{"compound": "aqueous Si-N bond scission in Si(NHSiH3)(OH)2-NHSiH3 (a cluster representing silicon nitride) by HF in the presence of H3O⁺", "system": "explicit solvation by 3 extra waters, 1 molar etchant in preassociated form, associative channel", "method": "B3LYP-D4/C-PCM", "remark": "this method missed its lab check; rough, as its top isn't a saddle; ωB97M-V's Si-N barriers are far below those from measured etch rates", "free energy difference at 25 °C between the two points that fix the ωB97M-V barrier (upper minus lower) [kJ/mol]": 23.7}
{"compound": "bare monoclinic HfO2(-111)", "system": "C atom (bonded to H and 2 O, and to O of the surface) of intact adsorbed HCOOH, coverage 0.76 per nm²", "method": "HSE06 ΔSCF on r2SCAN+rVV10 geometries", "remark": "its lab check passed, but had no case like this; at best metastable, as a reacted form is lower", "C 1s BE (vs. E_vac of the adsorbate-free surface, one-point calibration to experiment) [eV]": 294.54}
{"compound": "gas-phase dissociative electron attachment e⁻ + NHtBu → NtBu⁻ + H", "system": "parent molecule: tert-butylaminyl radical", "method": "B2GP-PLYP-D3(BJ)//ωB97X-D3(BJ)", "remark": "not checked against measurements", "thermodynamic energy threshold E_thr at 0 K [eV]": 3.33}
{"compound": "NH3 on Si-terminated CoSi2(111)", "method": "r2SCAN+rVV10//rev-vdW-DF2", "remark": "the same calculation in rev-vdW-DF2 missed its lab check on binding energies", "adsorption free energy in the harmonic approximation at 200 °C and 10 Pa [eV]": 0.07, "adsorption free energy in the harmonic approximation at 300 °C and 10 Pa [eV]": 0.29, "adsorption free energy in the harmonic approximation at 400 °C and 10 Pa [eV]": 0.50}
{"compound": "gas-phase fragmentation of the HfCl2(NH2)2⁻ anion to Cl⁻ and neutral HfCl(NH2)2", "method": "ωB97M-V//ωB97X-D3(BJ)", "remark": "not checked against measurements", "dissociation energy (T = 0 K) [eV]": 2.02}
{"compound": "gaseous SeO2F2", "system": "name: difluorodioxoselenium", "method": "ωB97M-V without VV10//ωB97X-D3(BJ)", "magnitude of the dipole moment [D]": 0.71}
{"compound": "P42/nmc-phase ZrO2 whose cation sites are 3.12% Mg and whose O sites are 1.56% vacant, the vacancies compensating the dopant", "system": "coherent with the (111) plane of the polar phase at -2% biaxial strain, in its own most stable orientation, one SQS supercell (Zr31MgO63)", "method": "LDA", "remark": "not checked against measurements", "shortest pseudocubic lattice parameter [Å]": 5.012, "intermediate pseudocubic lattice constant [Å]": 5.012, "longest pseudocubic lattice parameter [Å]": 5.096}
{"compound": "the gas-phase dissociative electron attachment e⁻ + SiH2FBr → SiHFBr⁻ + H", "method": "B2GP-PLYP-D3(BJ)//ωB97X-D3(BJ)", "remark": "not checked against measurements", "thermodynamic energy threshold E_thr at 0 K [eV]": 1.74}
{"compound": "gaseous WO2Br2", "system": "name: dibromodioxotungsten", "method": "B2GP-PLYP-D3(BJ)//ωB97X-D3(BJ)", "remark": "not checked against measurements", "adiabatic ionisation potential (AIP) [eV]": 11.45, "vertical electron affinity (VEA) [eV]": 1.48, "adiabatic EA [eV]": 2.08, "vertical detachment energy of the anion [eV]": 2.58}
{"compound": "p(2×2) asymmetric-dimer reconstruction of clean Si(100)", "system": "Cl atom (bonded to Si of the surface; one of 2 alike) of reacted WOCl4 (split into Cl2OW (on Si) and 2 × Cl (on Si)), adsorbed at a surface density of 0.85 × 10¹⁴ per cm²", "method": "HSE06 ΔSCF on r2SCAN+rVV10 geometries", "remark": "its lab check passed, but had no case like this; other products may be lower", "Cl 2p3/2 BE (vs. E_vac of the adsorbate-free surface, one-point calibration to experiment) [eV]": 203.96}
{"compound": "AlB2-type LuB2", "space_group": "P6/mmm, no. 191", "system": "r2SCAN-optimized geometry", "method": "r2SCAN", "ρ₀λ product along a (constant mean free path approximation) [×10⁻¹⁶ Ω m²]": 10.3, "c-axis ρ₀λ figure of merit in the constant-mean-free-path approximation [×10⁻¹⁶ Ω m²]": 12.4, "ρλ product (constant mean free path, from the direction-averaged conductivity) [×10⁻¹⁶ Ω m²]": 10.9}
{"compound": "GaInZnO4", "space_group": "R3m, no. 160", "system": "Mg_i center, ordered cell, defect charge +2", "method": "r2SCAN", "Mg self-force constant along the softest principal axis [eV/Å²]": 9.5, "on-site IFC of Mg (intermediate axis) [eV/Å²]": 12.4, "on-site force constant of Mg along the stiffest direction [eV/Å²]": 12.4}
{"compound": "bare W(110) slab", "system": "reaction Hf(NO3)4 → HfN4O12* (with its ring open) at a full inhibitor layer of aniline (bound by aniline → C6H6N* + ½ H2; 2.0 per nm²), supercell area 1.48 nm², p_gas = 10 Pa", "method": "transition-state theory on optB88-vdW//r2SCAN+rVV10", "remark": "not checked against measurements; from a constrained structure, not a true saddle; with estimated vibrations", "log10 of the fraction of impinging molecules that react at 250 °C": 0.0}
{"compound": "the gas-phase reaction IrCl(CO)3 → IrCl(CO)2 + CO", "method": "a collision-limit estimate on CCSD(T)//PBE0-D3(BJ) with Lindemann falloff", "remark": "not checked against measurements", "log k upper limit (base 10, k in s⁻¹) at 300 °C and 100 Pa N2": 2.9}
{"compound": "MgO", "space_group": "Fm-3m, no. 225", "system": "C_O center, charge +3, spin 1/2, about Cs symmetry, nucleus: O with 6 Mg at 2.07 to 2.15 Å, 2.48 Å from the atom with the most spin", "method": "r2SCAN on HSE06 geometries", "remark": "this charge is never the stable one", "¹⁷O nuclear quadrupole coupling e²Qq/h [MHz]": 0.74, "N↑ − N↓ in the atom's Voronoi cell [electrons]": 0.059}
{"compound": "SiH3SiH adsorbed on Si-terminated IrSi(011) (axes b < a < c)", "method": "r2SCAN+rVV10//rev-vdW-DF2", "remark": "the same calculation in rev-vdW-DF2 missed its lab check; some starts fell apart, so it may be short-lived", "reaction energy of formation from gaseous SiH4 and gaseous H2 [eV]": -1.62}
{"compound": "reaction step Ta(NH2)Br2(ad) → Ta(HBr)(NH)Br(ad) over ε-TaN(10-11) with nitrogen termination", "method": "r2SCAN+rVV10//rev-vdW-DF2", "remark": "this method puts whole depositions too far uphill", "reaction energy with each species adsorbed separately [eV]": 1.67}
{"compound": "Ruddlesden-Popper Sr2TiO4 with 4 Pb for Sr in 4 formula units", "system": "lowest arrangement found, stress-free, space group P21/m, the ideal Ruddlesden-Popper cell's axes a ≤ b", "method": "PBEsol", "remark": "the same calculation in r2SCAN+rVV10 missed its lab check", "ω_soft (E ∥ a) [cm-1]": 144, "soft TO mode frequency for E ∥ b [cm-1]": 116, "soft TO mode frequency for E ∥ c [cm-1]": 184, "soft-mode fraction of the ionic dielectric tensor component ε_ion,aa": 0.54, "b-axis soft-mode contribution normalized to the b-axis ionic dielectric constant": 0.15, "ratio of the soft-mode dielectric strength to the ionic permittivity along c": 0.44}
{"compound": "amorphous In-Ga-Zn oxide (In:Ga:Zn = 3:1:2)", "system": "O atom (bonded to 2 In and 1 Zn at 1.90 to 2.06 Å), defect-free, quenched sample 1", "method": "LAK on r2SCAN geometries", "remark": "such values missed their lab check; a learned potential made the glass", "¹⁷O quadrupole coupling C_Q (eQV_zz/h) [MHz]": 4.94}
{"compound": "D022 HfAl3", "space_group": "I4/mmm, no. 139", "system": "r2SCAN-optimized geometry", "method": "PBEsol + Boltzmann transport with a constant relaxation time", "remark": "the same calculation in r2SCAN missed its lab check on Hall coefficients for a constant mean free path; a component's sign depends on the scattering that is assumed", "ordinary Hall coefficient R0 at 295 K in a weak field parallel to a (negative for electron-like carriers) [×10⁻¹⁰ m³/C]": -0.441, "ordinary Hall coefficient R0 in the low-field limit (T = 295 K, H ∥ c, negative for electrons) [×10⁻¹⁰ m³/C]": 1.01, "orientationally averaged weak-field ordinary Hall coefficient at 295 K [×10⁻¹⁰ m³/C]": 0.043}
{"compound": "HfSiO4", "space_group": "I4_1/amd, no. 141", "system": "P_Si center, spin magnetic moments of 1 and 0 μB in charge states -4 and -5, respectively", "method": "HSE06", "remark": "it has rearranged away from the named sites; one charge is never the lowest (negative U); an unsure charge correction; one vibration describes it poorly; such values missed their lab check", "Huang–Rhys factor S for relaxation in charge state -4 from the geometry of charge state -5": 34, "effective mode energy in charge state -4, one-dimensional -4/-5 configuration coordinate [meV]": 53, "Huang–Rhys factor S for relaxation in charge state -5 from the geometry of charge state -4": 55, "effective mode energy in charge state -5, one-dimensional -4/-5 configuration coordinate [meV]": 29, "emission FWHM at 0 K for hole capture in charge state -5 [eV]": 0.49}
{"compound": "RuF* dissociation to Ru* and F* on Ru(0001) at a preadsorbed O coverage of 11.8 nm⁻²", "system": "A = 1.02 nm²", "method": "RPBE//rev-vdW-DF2", "remark": "the top lies below the separated reactants or products", "energy barrier for the surface reaction from the adsorbed initial state [eV]": 1.15, "difference in gas-referenced transition-state energy between the covered and clean surfaces (covered − clean) [eV]": 0.84}
{"compound": "a-InGaO (In:Ga = 1:1)", "system": "O atom (bonded to 2 In and 1 Ga at 1.82 to 2.11 Å), quenched, defect-free, sample ID 3", "method": "r2SCAN", "remark": "such values missed their lab check; a learned potential made the glass", "¹⁷O quadrupole coupling C_Q (eQV_zz/h) [MHz]": 5.76, "quadrupole asymmetry parameter η": 0.06}
{"compound": "a-InZnO (In:Zn = 1:5)", "system": "O atom (bonded to 2 In and 1 Zn; 3.09 Å from the defect) at an O vacancy (charge 0; the missing O was bonded to 3 In and 2 Zn; nearest metals In at 1.5 Å, Zn at 2.2 Å, Zn at 2.3 Å, In at 2.6 Å and In at 2.6 Å)", "method": "r2SCAN", "remark": "such values missed their lab check; a learned potential made the glass; the sign means little, as η is near 1", "¹⁷O quadrupole coupling C_Q (eQV_zz/h) [MHz]": 4.89, "quadrupole asymmetry parameter η": 0.91}
{"compound": "corundum (Al2O3)", "system": "O_i center, spin magnetic moments of 0 and 1 μB in charge states 0 and -1, respectively", "method": "HSE06 + one-dimensional multiphonon theory", "remark": "one charge is never the lowest (negative U); from an extrapolated curve; other routes probably dominate; such values missed their lab check badly, and real capture can be far faster", "direct multiphonon-emission cross section for conduction-band electron capture at 300 K, q = 0 [cm²]": 6.8e-20, "direct multiphonon-emission cross section for conduction-band electron capture at 150 K, q = 0 [cm²]": 7.4e-20, "direct multiphonon-emission cross section for conduction-band electron capture at 450 K, q = 0 [cm²]": 7.2e-20, "direct multiphonon rate coefficient for electron capture at T = 300 K into the defect with initial charge q = 0 [cm³/s]": 1.3e-12, "activation energy of the electron capture cross-section near 300 K, charge state 0 [eV]": 0.00}
{"compound": "Σ33 (225)[1-10] symmetric tilt grain boundary in bcc Ta", "method": "LAK + Landauer transport", "remark": "the same calculation in r2SCAN missed its lab check; may depend on the cell's size", "RA [fΩ m²]": 0.755, "mean electron reflectance [%]": 55.5, "areal Landauer conductance [×10¹⁵ S/m²]": 0.7354}
{"compound": "amorphous InGaZnO_x (In/Ga/Zn molar ratio 2/1/1)", "system": "Zn atom (bonded to 4 O; 3.15 Å from the defect) at an O vacancy holding two H (charge 0; as two H on metals; the missing O was bonded to 4 In; nearest metals In at 1.9 Å, In at 2.4 Å, In at 2.6 Å, In at 3.5 Å and In at 3.6 Å)", "method": "LAK on r2SCAN geometries", "remark": "such values missed their lab check; a learned potential made the glass; includes a lasting rearrangement of the glass", "C_Q(⁶⁷Zn) [MHz]": 23.6}
{"compound": "isolated slab with 8 metal-atom layers built from bulk ferroelectric Pca21 ZrO2 in the (011) orientation", "system": "1 O²⁻ relocated to the positive face from the negative face for every 76 Å², 1 by 2 surface cell, polar direction parallel to c", "method": "r2SCAN+rVV10", "remark": "not checked against measurements", "effective co-ordination number of cation layer 1, counting inwards from the face with positive bound polarisation charge": 5.1, "effective co-ordination number of cation layer 2, counting inwards from the face with positive bound polarisation charge": 6.7, "effective co-ordination number of cation layer 3, counting inwards from the face with positive bound polarisation charge": 6.9, "effective co-ordination number of cation layer 4, counting inwards from the face with positive bound polarisation charge": 6.8, "effective co-ordination number of cation layer 5, counting inwards from the face with positive bound polarisation charge": 6.7, "effective co-ordination number of cation layer 6, counting inwards from the face with positive bound polarisation charge": 6.5}
{"compound": "H-terminated AlN(0001)-(2×2) with N adatoms", "system": "reaction AlCl3(g) + H* → AlCl2* + HCl(g) (exchange with a surface group; the molecule's Cl atom bonds to the surface group's H atom, and the rest of the molecule stays on the surface) at a surface N adatom, surface supercell of 1.00 nm²", "method": "RPBE//r2SCAN+rVV10", "remark": "not checked against measurements; no saddle was found", "Ea (relative to the adsorbed state) [eV]": 1.42}
{"compound": "tetragonal TiPbO3", "system": "P_O center, substitutional site 1b, coordination number 1 with Ti ligands, mean bond length at the site 1.76 Å", "method": "HSE06", "remark": "a lower state may be missing; not checked against measurements", "most positive stable charge state [e]": 7}
{"compound": "amorphous Si3N4 with 4.3 NH2 and 4.3 NH per 100 Å² of surface", "system": "reaction Mo(CO)6 → Mo(CO)5* + CO at a full inhibitor layer of 2,2,6,6-tetramethyl-3,5-heptanedione (enol) (bound by Hthd + NH2* → C11H19O2* + NH3; 1.7 per nm²), supercell area 1.16 nm², p_gas = 10 Pa", "method": "transition-state theory on ωB97M-V//r2SCAN+rVV10", "remark": "not checked against measurements; from a constrained structure, not a true saddle; its edge-sharing tetrahedra may be unusually reactive; one patch of a glass that a learned potential made; the final products' energy is unknown; the slab has a lower form; with estimated vibrations", "log10 of the net turnover frequency in s⁻¹ at 150 °C, neglecting competing reactions": -61.9, "log10 of the net turnover frequency in s⁻¹ at 250 °C, neglecting competing reactions": -50.1, "log10 of the net turnover frequency in s⁻¹ at 350 °C, neglecting competing reactions": -42.1}
{"compound": "aqueous cleavage of the Si-O bond of Si(CH3)-O at a corner of the cage Si4O6, whose other corners bear H (a cluster model of a low-k organosilicate) by HF2⁻", "system": "with 3 extra explicit water molecules and 1 M etchant, via an associative route", "method": "LC-ωPBE-D3(BJ)/SMD//B3LYP-D4", "remark": "this method missed its lab check", "complexation free energy at 25 °C (reactant complex minus separated reactants) [kJ/mol]": 33.8, "ΔG_TS1 relative to the sum of the isolated reactants (Si–F bond making, T = 25 °C) [kJ/mol]": 54.4, "G(adduct intermediate) − G(separated reactants) at 25 °C [kJ/mol]": 37.7, "G_rel of the second TS (Si–O bond rupture with 2 H transfers, 25 °C, isolated reactants = 0) [kJ/mol]": 45.1, "Gibbs free energy change from the separated reactants to the product complex at 25 °C [kJ/mol]": -35.8}